Computed values

alpha-alumina (R-3c), (Ga(Al) + Ca(Al)) complex, charge 0, spin 1/2, about C1 symmetry, nucleus: O with 4 Al at 1.86 to 1.99 Å, 2.56 Å from the atom with the most spin by PBEsol on HSE06 geometries → isotropic ¹⁷O hyperfine coupling a -3.82 MHz, axial ¹⁷O hyperfine coupling b (A∥ = a + 2b) -9.90 MHz, quadrupole coupling eQVzz/h of ¹⁷O 1.60 MHz, net spin on the atom (in its Voronoi cell) 0.060 electrons
monoclinic HfO2 (P21/c), Mg on Hf's site next to W on Hf's site, charge -1, spin 1/2, about C1 symmetry, nucleus: O with 3 Hf at 2.15 to 2.26 Å and 1 W at 2.17 Å, 2.17 Å from the atom with the most spin by DD-PBE0 on HSE06 geometries → isotropic ¹⁷O hyperfine coupling a -2.23 MHz, axial ¹⁷O hyperfine coupling b (A∥ = a + 2b) -4.54 MHz, quadrupole coupling eQVzz/h of ¹⁷O -2.09 MHz, net spin on the atom (in its Voronoi cell) 0.037 electrons